| Compound | Symmetry | System | Theory | Smallest-magnitude principal value of the ¹³C hyperfine tensor [MHz] | Middle principal component of the carbon-13 HFC tensor (ordered by magnitude) [MHz] | Largest-magnitude principal value of the ¹³C hyperfine tensor [MHz] | Core-polarization contribution to the ¹³C isotropic hyperfine coupling constant [MHz] |
|---|---|---|---|---|---|---|---|
| 4H-SiC | P63mc | sulfur–sulfur defect pair (S_C–S_C), 4H polytype, charge +1, spin 1/2, on the hexagonal site of C and the quasi-cubic site of C, about Cs symmetry, nucleus: C with 4 Si at 1.84 to 1.89 Å, 1.84 Å from the atom with the most spin | hybrid DFT (HSE06) | 38.7 | 39.1 | 42.8 | 0.39 |
| C | Fd-3m | substitutional beryllium dopant (Be_C), charge +1, spin 3/2, about Td symmetry, nucleus: C with 4 C at 1.51 to 1.55 Å, 2.53 Å from the atom with the most spin, mean of 12 alike | hybrid DFT (HSE06) | 0.56 | -2.92 | -3.76 | -1.30 |